| Compound | Space group | System | Theory | Remark | E_f [eV atom⁻¹] |
|---|---|---|---|---|---|
| ordered Mg0.5Cd0.25Zn0.25O | P3m1 | ordering with P3m1 symmetry, 30% of pairs unlike | PBEsol | - | -1.95 |
| ordered Sn0.5Si0.5O2 | Ima2 | - | PBE | - | -1.99 |
| Sn2GePb7 | Imm2 | - | PET-OMat-S (machine-learned potential) | - | 0.24 |
| Ti4GeC3 | P-43m | - | PBE | - | 0.01 |
| AlScCO | P6_3mc | - | PBE | - | -1.74 |
| ordered CsCl0.75Br0.25 | Pmmm | - | LDA | - | -2.14 |
| CdSnS2 | P-6m2 | - | rev-vdW-DF2 | - | -0.37 |
| Pb2Ru3La | P6/mmm | - | SevenNet-l3i5 (machine-learned potential) | - | 0.19 |
| Os4Cu3CaO12 | Im-3 | - | PBE | - | -0.98 |
| Al4GaIn2As7 | Imm2 | - | PET-OMAD-S (machine-learned potential) | - | -0.34 |
| SnFe5N6 | C2/m | - | PET-OMat-S (machine-learned potential) | - | 0.36 |
| Nb2TaN3 | I4/mmm | - | SevenNet-l3i5 (machine-learned potential) | doubtful: it relaxed to a cell whose proportions differ from the given one's by over 8% | -0.95 |
| CoSrGeO4 | Pnma | - | PBE+U | - | -2.31 |
| Al2LaYO6 | P-3m1 | - | LDA | doubtful: it includes the strain energy of another functional's geometry | -3.47 |
| PbZnCu2S4 | I-4 | - | r²SCAN+D3(BJ) | doubtful: it includes the strain energy of another functional's geometry | -0.52 |
| CoFe5Mn | Cm | - | SevenNet-l3i5 (machine-learned potential) | - | -0.04 |
| AlWTa | P-6m2 | - | PET-OMat-S (machine-learned potential) | - | 0.19 |
| AlIn2N3 | R3 | - | PET-OMat-S+D3(BJ) (machine-learned potential) | - | -0.49 |
| ordered SrCo2As0.5Sb1.5 | Amm2 | - | PBE | - | -0.42 |
| ordered Hg0.25Zn0.75S0.75Se0.25 | P3m1 | - | PBE | - | -0.60 |
| Na3ZnYSe4 | P-43m | - | LDA | doubtful: it includes the strain energy of another functional's geometry | -0.91 |
| GaIn2YO6 | R3 | - | vdW-DF-cx | doubtful: it includes the strain energy of another functional's geometry | -2.34 |
| Ti2Si4C5 | R-3m | - | PET-OMat-S (machine-learned potential) | doubtful: it includes the strain energy of another functional's geometry | -0.24 |
| ReCr3Si4 | R3 | - | PBE | doubtful | -0.30 |